According to hybrid DFT (HSE06), RbKDy2S4 (C2/m) has a maximum local spin moment of 4.995 μB.